Within r²SCAN, an O dangling bond (backed by one Ge) with added H near the interface of GeO2 on Ge(001) (model 2) (4.3 Å into the amorphous GeO2 from interface 2) (remark: one site in one model; a lower structure may be missing; includes a wider rearrangement of the stack; not checked against measurements) is found to have a dissociation energy to release a free H atom with the Fermi level at the VBM of Ge (positive if bound) of 4.07 eV, a hydrogen binding energy referenced to the free atom for a Fermi level in the middle of the germanium band gap (positive when bound) of 3.94 eV and a H detachment energy to a free atom (electron chemical potential at the Ge conduction band bottom, positive if bound) of 3.81 eV.
an adlayer of MoCp on Mo/Si-terminated tetragonal MoSi2(110) (1.25 nm² cell) was studied in rev-vdW-DF2 (remark: at best metastable in rev-vdW-DF2), where its φ (coverage 4.0 nm⁻²) equals 3.40 eV and its Δq_Bader per adsorbate (mean, negative for electron gain) at 4.0 nm⁻² equals -0.02 e.
Within HSE06 on r2SCAN geometries, the IDB* configuration of the (10-10) inversion domain boundary in aluminium nitride (AlN) (#186) (under 2% compressive biaxial strain in the plane, repeated every 30 Å) (remark: not checked against measurements) is found to have a calculated BGN of 0.083 eV, a ΔEv relative to the perfect crystal of 0.064 eV, a conduction-band-edge shift with respect to the defect-free crystal, ΔE_CBM of -0.019 eV and a calculated reference band gap, defect-free bulk of 5.758 eV.
Within harmonic transition-state theory on optB88-vdW//rev-vdW-DF2, the reaction MoO(NH)Cl3* → MoONCl3* + H* on Mo/N-terminated β-Mo2N(001) (remark: the same calculation in rev-vdW-DF2 missed its lab check on barriers; a much lower path may exist) is found to have a log10 of the forward rate constant in s⁻¹ at 200 °C of -3.3, a log10 of the forward rate constant in s⁻¹ at 300 °C of -0.2, a log10 of the forward rate constant in s⁻¹ at 400 °C of 1.9 and a log10(k_rev/s⁻¹) at 300 °C, per site at unit coverages of 4.0.
gaseous AlOF2 (name: difluorooxoaluminium) was studied in ωB97X-D3(BJ), where its r(Al-O) equals 1.730 Å, its Al–F interatomic distance (central atom to ligand) equals 1.637 Å, its ∠F–Al–F equals 122 deg and its θ(F–Al–O) equals 119 deg.
the gas-phase reaction [SnCl2]2 → 2 SnCl2 was studied in ωB97M(2)//PBE0-D3(BJ), where its Δ_dissH(298 K) equals 106.9 kJ/mol.
Within B2GP-PLYP-D3(BJ)//ωB97X-D3(BJ), the gas-phase dissociative electron attachment e⁻ + BMe(OH) → BMe + OH⁻ (remark: not checked against measurements) is found to have a minimum energy thermochemically required for the reaction at 0 K of 3.50 eV.
gaseous SnCl3(OPh)⁺ (doublet, cation of: trichloro(phenoxo)tin) was studied in ωB97X-D3(BJ), where its smallest tin–chlorine internuclear separation (central atom to ligand) equals 2.239 Å, its maximum Sn–Cl distance (central atom to ligand) equals 2.254 Å, its r(Sn-O) equals 2.043 Å, its smallest ∠(Cl–Sn–Cl) equals 113 deg, its widest angle at tin between two Sn–Cl bonds equals 117 deg and its smallest angle between Sn–Cl and Sn–O bonds at the same Sn atom equals 101 deg.
MoI2* → MoI* + I* on Mo(110) was studied in RPBE//rev-vdW-DF2 (remark: this method puts whole depositions too far uphill; a bond is so stretched that an adsorbate may be little more than its pieces), where its reaction energy for separately adsorbed reactants and products equals -0.10 eV.
gaseous MoCl3I was studied in PW6B95-D3(BJ)//ωB97X-D3(BJ) (remark: the singlet is spin-contaminated, so the true gap may be twice this), where its ΔE(triplet → singlet) equals 31.6 kJ/mol.
the reaction SiCl2OC(CH3)(CHC(CH3)(O))* → acac* + SiCl2* on Co/Si-terminated CoSi(100) (acac: acetylacetonate) was studied in r2SCAN+rVV10//rev-vdW-DF2 (remark: not checked against measurements; the slab's lower magnetic state isn't used), where its reaction energy for separately adsorbed reactants and products equals 0.59 eV.
Within scalar-relativistic PBE0, an isolated pair of neutral V and Pb atoms (lowest electronic state found, relative to the separate atoms) (remark: not checked against measurements) is found to have an interaction energy ΔE_int at 0.7 Å of 775.8 eV, an interaction energy ΔE_int at 0.8 Å of 464.1 eV and an interaction energy ΔE_int at 0.9 Å of 291.3 eV.
The reaction N-H* + LaCp3 → N-La(C5H5)2* + CpH (LaCp3 = tris(cyclopentadienyl)lanthanum) on a-Si3N4 surface bearing 4.3 NH2 groups and 4.3 NH groups per nm² (1.16 nm² cell, gas at 10 Pa) was studied in transition-state theory on ωB97M-V//r2SCAN+rVV10 (remark: not checked against measurements; its edge-sharing tetrahedra may be unusually reactive; one patch of a glass that a learned potential made; the slab has a lower form), where its Ea for desorption of the gaseous product (Arrhenius, 250 °C) equals 0.53 eV and its common logarithm of k_des in s⁻¹ for the volatile product at 250 °C equals 11.5.
The ligand transfer F* + SiCl4 → Cl* + SiFCl3, which hands Cl to a top Al atom (originally bonded to 3 O and 3 F; already with 1 Cl in place of as many F) on α-Al2O3(0001) slab with a fluorinated surface holding 15.3 F per nm² (1.37 nm² cell) was studied in ωB97M-V//r2SCAN+rVV10 (remark: r2SCAN+rVV10 missed its lab check on barriers; a higher saddle may lie on the way; a surface atom is also pulled from its site), where its E(TS) − E(adsorbed state) equals 2.83 eV, its transition-state energy relative to the separated reactants equals 2.47 eV, its Ea,rev (from the adsorbed products) equals 0.99 eV and its overall barrier including desorption (largest rise from any state to a later one) equals 2.83 eV.
Within r2SCAN+rVV10, the reaction BCl3 → BCl2* + Cl* (dissociative adsorption) on W(110) surface, no adsorbates or surface termination groups (1.13 nm² cell) is found to have a zero-point correction to Ea from the adsorbed state of -0.03 eV, a zero-point vibrational energy (ZPVE) correction to the TS energy, relative to the separated reactants of -0.04 eV, a zero-point energy correction to the adsorption energy before reaction of -0.01 eV and a zero-point energy correction to the reaction energy from the separated reactants to the product of -0.03 eV.
fcc Ir(100) roughened by 0.75 monolayer of its own atoms on random lattice sites (mean of 2 samples, 118 Å² surface cell) was studied in PBEsol + spin-orbit coupling + Boltzmann transport (remark: the same calculation in r2SCAN missed its lab check), where its fraction of drift momentum lost in surface scattering, 1 - p (0 if specular) equals 0.797 and its resistivity size-effect coefficient per surface, Δρ × t, thick-film limit equals 6.12 μΩ cm nm.
The reaction MoO2Cl* → MoO2* + Cl* (further dissociation; following MoO2Cl2 → MoO2Cl* + Cl*; the grafted Mo is bonded to three Pt of the surface) on Pt(111) surface, no adsorbates or surface termination groups (1.07 nm² cell) was studied in r2SCAN+rVV10 (remark: its electronic state is in doubt), where its zero-point correction to the activation barrier equals -0.01 eV and its zero-point energy correction to the reaction energy equals -0.01 eV.
Pt replacing Mg in rocksalt magnesia (neutral, 2 unpaired electrons) was studied in HSE06 (partly with r2SCAN force constants) + T-matrix and Boltzmann transport (remark: the same calculation in r2SCAN missed its lab check; leaves out scattering by the defect's spin or reorientation), where its lattice thermal conductivity at 300 K for a defect concentration of 1 × 10¹⁷ cm⁻³ equals 54.8 W m-1 K-1, its κL at 300 K with 1 × 10¹⁸ defects/cm³ equals 54.3 W m-1 K-1, its κ_lat(300 K) at a defect concentration of 1×10¹⁹ cm⁻³ equals 51.1 W m-1 K-1, its lattice thermal conductivity at 300 K for a defect concentration of 1 × 10²⁰ cm⁻³ equals 38.1 W m-1 K-1 and its kL (300 K, defect conc. 1e21 cm⁻³) equals 15.4 W m-1 K-1.
Within LDA, perovskite SrTiO3 with 1 Ti replaced by Zr in a supercell of 4 formula units ((110) film clamped to the lattice of SrRuO3, space group P1, pseudocubic axes a ≤ b, single domain at 0 K and fixed strain) (remark: the same calculation in r2SCAN+rVV10 missed its lab check; for one orientation of the dopants; seems to include a switch that may be irreversible; the cell is polar, so this may be a frozen ferroelectric's response; omits the quantum motion that keeps real SrTiO3 non-polar) is found to have a ΔD/(ε0 ΔE) normal to the film between E = ±1 MV/cm of 209, an electric-field-induced polarisation at 1 MV/cm along the stiffer of the two film-normal directions of 17.72 μC cm⁻² and an electrostatic energy density stored at 1 MV/cm in the dielectrically stiffer direction along the film normal of 3.94 J/cm³.
Within GGA-PBEsol, (Sr, Sn) co-doped layered hexagonal AlN with 4.17% Sr and 4.17% Sn on the cation sites, layers held flat (stress-free, one quasi-random Al44Sr2Sn2N48 cell) (remark: not checked against measurements) is found to have a total energy difference with respect to the wurtzite phase of 228.9 meV per formula unit.
The Al-Fe pair (Al(Si)–Fe(i)) in c-elemental silicon (charge 0, spin 3/2, about Cs symmetry) was studied in DD-PBE0 on HSE06 geometries, where its total spin population on the Al atoms equals 0.06 electrons, its total spin population on the Fe atoms equals 2.54 electrons and its total spin population on the Si atoms equals 0.39 electrons.
Within RPBE//rev-vdW-DF2, the reaction CH3CCHC(CH2)O* → CH3CCHCCH2* + O* on Si-terminated NiSi2(111) (remark: the barrier may be too low, as DFT didn't follow the whole path) is found to have an activation energy from the adsorbed reactant of 0.84 eV.
V_O with 2 N substituted for 2 adjacent O near the amorphous SiO2/amorphous InGaZnO4 interface (model 2) (0.5 Å into the amorphous InGaZnO4 from interface 2) was studied in TASK (remark: one site in one model; one charge is only metastable; the defect moves or rebonds away from this site; includes a wider rearrangement of the stack; the same calculation in HSE06 missed its lab check), where its (0/-1) charge transition level above the a-InGaZnO4 VBM equals 4.44 eV.
the Cl + Y system (two neutral atoms in free space) (lowest electronic state found, classical scattering by the repulsive part of the potential, Cl striking Y at rest, by laboratory energy) was studied in scalar-relativistic r2SCAN (remark: not checked against measurements), where its stopping cross section due to elastic nuclear collisions at 140 eV equals 237 eV Å², its stopping cross section due to elastic nuclear collisions at 420 eV equals 421 eV Å², its stopping cross section due to elastic nuclear collisions at 1399 eV equals 675 eV Å² and its stopping cross section due to elastic nuclear collisions at 4196 eV equals 971 eV Å².
Within binary-encounter-Bethe (BEB) theory on Hartree-Fock orbitals with an ωB97M-V threshold, gaseous GeH2F2 (name: difluorogermane) (remark: not checked against measurements) is found to have an electron energy at which the ionization cross section peaks of 98 eV.
Within rev-vdW-DF2, cyclo[C(CH3)N(CH3)SiHN(CH3)] adsorbed on Co(0001) is found to have a sum of net atomic Bader charges over the adsorbate of -0.07 e, a work function shift on adsorption at 1 adsorbate per 0.85 nm² of -1.40 eV and a top harmonic vibrational frequency of the adsorbed species of 3033 cm⁻¹.
Within PBE0-D3(BJ)/SMD//B3LYP-D4, the aqueous cleavage of the Si-C bond of Si(OH)2-CH2 in the ring Si(OH)2CH2(SiH2CH2)2 (a cluster model of SiC or SiCO) by F⁻ (3 further explicit waters, etchant at 1 mol/L, associative path) (remark: this method missed its lab check) is found to have a ΔG‡(25 °C, largest rise from reactants or any earlier minimum) of 147.4 kJ/mol and a log₁₀(k_TST/s⁻¹) per bond (25 °C, [etchant] = 1 M) of -13.0.
an isolated pair of neutral K and Ba atoms (lowest electronic state found, relative to the separate atoms) was studied in scalar-relativistic CCSD(T) (remark: not checked against measurements), where its interaction energy ΔE_int at 1.5 Å equals 37.01 eV, its interaction energy ΔE_int at 1.6 Å equals 27.33 eV, its interaction energy ΔE_int at 1.8 Å equals 15.29 eV, its interaction energy ΔE_int at 2 Å equals 8.774 eV, its interaction energy ΔE_int at 2.2 Å equals 5.170 eV and its interaction energy ΔE_int at 2.4 Å equals 3.230 eV.
the aqueous cleavage of the Si-N bond of Si(CH3)(OH)2-NHSiH3 (a cluster model of SiCN) by H3PO4 (3 further explicit waters, etchant at 1 mol/L, associative path) was studied in r2SCAN-D4/SMD//B3LYP-D4 (remark: this method missed its lab check), where its ΔG of the reactant complex vs. separated reactants (25 °C) equals 9.8 kJ/mol, its Gibbs free energy of the first transition state (Si-O bond formation) relative to the separated reactants at 25 °C equals 38.6 kJ/mol, its ΔG(INT) vs. separated reactants (adduct, 25 °C) equals 3.8 kJ/mol, its ΔG_TS2 relative to the free reactants (Si-N breaking, T = 25 °C) equals 5.5 kJ/mol and its product-complex free energy at 25 °C, referenced to the free reactants equals -44.9 kJ/mol.
Within r²SCAN, an O atom (bonded to 1 In, 1 Ga and 2 Zn; 3.27 Å from the defect) at an O vacancy (charge +2; the missing O was bonded to 2 In and 1 Ga; nearest metals In at 2.5 Å, Ga at 3.0 Å, In at 3.0 Å, Zn at 3.1 Å and In at 3.3 Å) in low-density amorphous structure of InGaZnO4 at 5.53 grams per cubic centimetre (remark: such values missed their lab check; a learned potential made the glass) is found to have a ¹⁷O C_Q of 2.58 MHz and an electric field gradient asymmetry parameter of 0.23.
Within rev-vdW-DF2, CH3CH(CH3)NC(CH3)NC(CH3)2O* → CH3CH(CH3)NC(CH3)NC(CH3)CH3* + O* on Cu(111) is found to have a C-O separation at the saddle point for the dissociating bond of 2.08 Å, a magnitude of the imaginary vibrational wavenumber at the saddle point, slab kept rigid of 154 cm⁻¹, a total net Bader charge of the adsorbed species in the TS geometry of -1.00 e and a ZPE(TS) − ZPE(reactant state) of -0.05 eV.
single Pd atom on freestanding 1T-HfSe2 monolayer with two Se vacancies at nearest sites on opposite faces was studied in RPBE on r2SCAN+rVV10 geometries (remark: not checked against measurements; the empty opening is metastable; leaving the opening costs more), where its Eb for penetration through the sheet, from the landing site equals 1.09 eV.